Simulation summary

the RPA on the bulk modulus (on r²SCAN's orbitals) predicts that YPtAuCd in No. 216 has a random phase approximation (RPA) bulk modulus B of 121 GPa. the RPA on the bulk modulus (on r²SCAN's orbitals) predicts that Zr2ZnN in No. 63 has a random phase approximation (RPA) bulk modulus B of 149 GPa. the RPA on the bulk modulus (on r²SCAN's orbitals) predicts that Zr2NbN3 in No. 160 has a random phase approximation (RPA) bulk modulus B of 281 GPa. the RPA on the bulk modulus (on r²SCAN's orbitals) predicts that TaNb3N4 in No. 194 has a random phase approximation (RPA) bulk modulus B of 338 GPa. the RPA on the bulk modulus (on r²SCAN's orbitals) predicts that MgZn3O4 in Pm-3m has a random phase approximation (RPA) bulk modulus B of 185 GPa. the RPA on the bulk modulus (on r²SCAN's orbitals) predicts that CeYPaO6 in P3m1 has a random phase approximation (RPA) bulk modulus B of 206 GPa. the RPA on the bulk modulus (on r²SCAN's orbitals) predicts that PdAu2 in No. 71 has a random phase approximation (RPA) bulk modulus B of 173 GPa. the RPA on the bulk modulus (on r²SCAN's orbitals) predicts that In3AlBi4 in No. 215 has a random phase approximation (RPA) bulk modulus B of 42 GPa. the RPA on the bulk modulus (on r²SCAN's orbitals) predicts that Hf2Si in No. 140 has a random phase approximation (RPA) bulk modulus B of 152 GPa. the RPA on the bulk modulus (on r²SCAN's orbitals) gives Nb6WBi in No. 139 a random phase approximation (RPA) bulk modulus B of 186 GPa. the RPA on the bulk modulus (on r²SCAN's orbitals) gives rock-salt ScP a random phase approximation (RPA) bulk modulus B of 105 GPa. the RPA on the bulk modulus (on r²SCAN's orbitals) gives TcRu3 in No. 194 a random phase approximation (RPA) bulk modulus B of 326 GPa.